Computed values

Crystal & System & Theory & Remark & Result \\
\hline
antiparallel bilayer of MgCl2 on PtSe2 with its upper layer shifted 1/6 of the cell's long diagonal from AbC CbA stacking & in-plane positions lettered from the bottom up, anions as capitals, layers strained to match, AbC AcB corresponds to 1/3 & r²SCAN+rVV10 & not checked against measurements & total energy minus that of the AbC AcB-stacked structure 33.58 meV per unit cell; perpendicular distance between facing atomic planes of neighbouring layers 3.569 Å; electrostatic potential of the top vacuum region relative to the bottom one 109.9 mV \\
ZrSSe/ZrS$_{2}$ van der Waals bilayer midway between AbC AcB and AbC BaC stacking, upper ZrSSe layer with Se facing ZrS$_{2}$, S facing vacuum and Zr in between & registry given bottom first, anions in caps, strained to a shared lattice constant a & rev-vdW-DF2 & not checked against measurements; sensitive to the choice of valence shells & total energy minus that of the AbC AcB-stacked structure 13.99 meV per unit cell; perpendicular distance between facing atomic planes of neighbouring layers 3.117 Å \\
antiparallel bilayer of CdI2-type ZnCl2 on PtS2 with its upper layer shifted 5/6 of the cell's long diagonal from AbC CbA stacking & in-plane positions lettered from the bottom up, anions as capitals, layers strained to match, AbC AcB corresponds to 1/3 & r²SCAN+rVV10 & not checked against measurements & total energy minus that of the AbC AcB-stacked structure 35.84 meV per unit cell; perpendicular distance between facing atomic planes of neighbouring layers 3.454 Å; electrostatic potential of the top vacuum region relative to the bottom one 90.5 mV \\
ZrS$_{2}$ monolayer capped by PtSSe (Se-Pt-S from the bottom), with the cap layer shifted 1/6 of the long in-plane cell diagonal from AbC CbA stacking & in-plane positions lettered from the bottom up, anions as capitals, layers strained to match, AbC AcB corresponds to 1/3 & r²SCAN+rVV10 & not checked against measurements & total energy minus that of the AbC AcB-stacked structure 48.09 meV per unit cell; perpendicular distance between facing atomic planes of neighbouring layers 3.414 Å; electrostatic potential of the top vacuum region relative to the bottom one -586.4 mV \\
PtSe$_{2}$ monolayer capped by PtSSe (Se-Pt-S from the bottom), with the cap layer shifted 5/6 of the long in-plane cell diagonal from AbC CbA stacking & in-plane positions lettered from the bottom up, anions as capitals, layers strained to match, AbC AcB corresponds to 1/3 & r²SCAN+rVV10 & not checked against measurements & total energy minus that of the AbC AcB-stacked structure 66.10 meV per unit cell; perpendicular distance between facing atomic planes of neighbouring layers 3.537 Å; electrostatic potential of the top vacuum region relative to the bottom one -727.2 mV \\
an antiparallel bilayer of CdI2-type ZnBr2 midway between AbC AcB and AbC BaC stacking & sites lettered from the bottom, anions in capitals & r²SCAN+rVV10 & not checked against measurements & total energy minus that of the AbC AcB-stacked structure 10.94 meV per unit cell; perpendicular distance between facing atomic planes of neighbouring layers 3.389 Å \\
antiparallel bilayer in AbC CbA stacking made of MgCl$_{2}$ lying on PtS$_{2}$ & registry given bottom first, anions in caps, strained to a shared lattice constant a & DFT-LDA & not checked against measurements & total energy minus that of the AbC AcB-stacked structure 46.02 meV per unit cell; perpendicular distance between facing atomic planes of neighbouring layers 3.610 Å; electrostatic potential of the top vacuum region relative to the bottom one 74.3 mV \\
ZrSSe/ZrSe$_{2}$ van der Waals bilayer midway between AbC AcB and AbC BaC stacking, upper ZrSSe layer with S facing ZrSe$_{2}$, Se facing vacuum and Zr in between & registry given bottom first, anions in caps, strained to a shared lattice constant a & r²SCAN+rVV10 & not checked against measurements & total energy minus that of the AbC AcB-stacked structure 12.41 meV per unit cell; perpendicular distance between facing atomic planes of neighbouring layers 3.200 Å; electrostatic potential of the top vacuum region relative to the bottom one -77.5 mV \\
a bilayer of HfSSe (S-Hf-Se from the bottom) on HfSe2 in AbC CbA stacking & sites lettered from the bottom, anions in capitals, strained to a common lattice & rev-vdW-DF2 & not checked against measurements; sensitive to the choice of valence shells & total energy minus that of the AbC AcB-stacked structure 62.00 meV per unit cell; perpendicular distance between facing atomic planes of neighbouring layers 3.559 Å \\
antiparallel bilayer CaI$_{2}$ halfway between the AbC AcB and AbC BaC stackings & stacking listed bottom to top, anions in uppercase & optB86b-vdW & not checked against measurements; sensitive to the choice of valence shells & total energy minus that of the AbC AcB-stacked structure 17.17 meV per unit cell; perpendicular distance between facing atomic planes of neighbouring layers 3.566 Å \\
heterobilayer of SnSSe over SnS$_{2}$, stacked AbC BaC, with atomic planes Se, Sn, S from the bottom up in the upper layer & registry given bottom first, anions in caps, strained to a shared lattice constant a & optB86b-vdW & not checked against measurements; sensitive to the choice of valence shells & total energy minus that of the AbC AcB-stacked structure 3.00 meV per unit cell; perpendicular distance between facing atomic planes of neighbouring layers 3.003 Å \\
a bilayer of ZrSSe (S-Zr-Se from the bottom) on SnSe2 midway between AbC AcB and AbC BaC stacking & sites lettered from the bottom, anions in capitals, strained to a common lattice & DFT-LDA & not checked against measurements & total energy minus that of the AbC AcB-stacked structure 2.96 meV per unit cell; perpendicular distance between facing atomic planes of neighbouring layers 2.965 Å; electrostatic potential of the top vacuum region relative to the bottom one -161.2 mV \\
ZrSSe/PtSe$_{2}$ van der Waals bilayer midway between AbC AcB and AbC BaC stacking, upper ZrSSe layer with S facing PtSe$_{2}$, Se facing vacuum and Zr in between & registry given bottom first, anions in caps, strained to a shared lattice constant a & HSE06-D3(BJ) on r²SCAN+rVV10 geometries & not checked against measurements; sensitive to the layer spacing, which this method didn't relax & total energy minus that of the AbC AcB-stacked structure 16.73 meV per unit cell \\
PtSSe/SnS$_{2}$ van der Waals bilayer midway between AbC AcB and AbC BaC stacking, upper PtSSe layer with Se facing SnS$_{2}$, S facing vacuum and Pt in between & registry given bottom first, anions in caps, strained to a shared lattice constant a & r²SCAN+rVV10 & not checked against measurements & total energy minus that of the AbC AcB-stacked structure 20.28 meV per unit cell; perpendicular distance between facing atomic planes of neighbouring layers 3.249 Å; electrostatic potential of the top vacuum region relative to the bottom one -778.5 mV \\
a bilayer of SnSSe (S-Sn-Se from the bottom) on SnSe2 with its upper layer shifted 5/12 of the cell's long diagonal from AbC CbA stacking & sites lettered from the bottom, anions in capitals, strained to a common lattice, AbC AcB is at 1/3 & r²SCAN+rVV10 & not checked against measurements & total energy minus that of the AbC AcB-stacked structure 10.24 meV per unit cell; perpendicular distance between facing atomic planes of neighbouring layers 3.151 Å; electrostatic potential of the top vacuum region relative to the bottom one 254.3 mV \\
ZrSSe/SnS$_{2}$ van der Waals bilayer midway between AbC AcB and AbC BaC stacking, upper ZrSSe layer with Se facing SnS$_{2}$, S facing vacuum and Zr in between & registry given bottom first, anions in caps, strained to a shared lattice constant a & r²SCAN+rVV10 & not checked against measurements & total energy minus that of the AbC AcB-stacked structure 9.75 meV per unit cell; perpendicular distance between facing atomic planes of neighbouring layers 3.217 Å; electrostatic potential of the top vacuum region relative to the bottom one 31.8 mV \\